First-principles data

According to r2SCAN ΔSCF on r2SCAN+rVV10 geometries, a surface Hf atom (bonded to 4 O, 2 F and H; 1.1 Å below the adsorbate-free surface's top heavy atom) beside intact adsorbed B2H6 on fluorinated monoclinic HfO2(001), with 7.6 bridging F per nm² (coverage 0.95 per nm²) (remark: its lab check passed, but had no case like this; one of several forms of this termination; the surface is metastable, as it has a lower form; at best metastable, as a reacted form is lower; less sure for a transition metal in a compound) has a binding energy offset of the hafnium 4f7/2 photoemission peak from the substrate's own peak of 0.16 eV, an initial-state Hf 4f7/2 chemical shift referenced to the substrate signal of -0.11 eV and a final-state (screening) contribution to the Hf 4f7/2 binding energy shift from the substrate line of 0.27 eV.